Calculated properties

Ni3Bi2Te2 (space group C2/m) / vdW-DF3-opt1 / calculated band gap 0.00 eV
TaNiSi (space group R3̄m) / MACE-MPA-0 (machine-learned potential) / bulk modulus 172 GPa
IrRh3 (space group Pm-3m), (111) surface, 8.8 Å film / HSE12s / work function Φ 5.08 eV
K₂Sb₂STeSe₂ (space group P1) / PET-OMat-S (machine-learned potential) / bulk modulus 13 GPa
V₆Ga₂CN (space group C2/m) / SevenNet-l3i5 (machine-learned potential) / speed of sound (shear waves, polycrystal) 3.207 km s⁻¹ / elastic-constant Debye temperature T_D 466.6 K
chalcopyrite copper gallium telluride, copper-site tin (Sn_Cu), on 1 of 8 sublattice sites / SevenNet-0 (machine-learned potential) / substitution energy E_sub 0.63 eV
LaYBi2 (space group R-3m), neutral Li interstitial, 28-atom cell / r2SCAN / density of electronic states g(E) within roughly 0.4 eV on either side of the Fermi level 0.167 states/eV per atom
RhCu₃(100) surface (space group I4/mmm), film 3.7 angstroms in thickness / HSE06 / density of electronic states g(E) within roughly 0.2 eV on either side of the Fermi level 0.304 states/eV per atom
Ti₃Co₂Cu(110) surface (space group P4/mmm), film 6.3 angstroms in thickness / r2SCAN (remark: doubtful) / magnetic moment per atom 0.04 μB per atom
NbPt2 (space group Immm), Pb substituting for Nb, 1 in 9 / r2SCAN+SOC (remark: doubtful: it includes the strain energy of another functional's geometry) / substitution energy E_sub 3.30 eV
Mn₄Cr₃Ru (space group Pmmm) / PBEsol+DMFT / max. long-lived d moment (PM state) 1.488 Bohr magnetons / largest equal-time local magnetic moment of any d shell 2.387 Bohr magnetons / quasiparticle mass enhancement 1.994
Rb₂NaMnF₆, (100)-oriented film, thickness ≈ 12 Å / PBEsol / length of lattice vector a 5.873 Å / b lattice parameter 8.738 Å / average nearest-neighbor distance 2.143 Å / separation of the outermost nuclei along the surface normal 11.24 Å